{"compound": "monoclinic HfO2", "space_group": "#14", "system": "O_i-Nb_Hf pair, charge -1, atom: O with 1 Nb at 2.00 Å, 2 Hf at 2.17 to 2.23 Å and 5 O at 2.28 to 2.57 Å, part of the defect", "method": "r2SCAN", "QTAIM atomic charge of O in the ground state [e]": -1.20}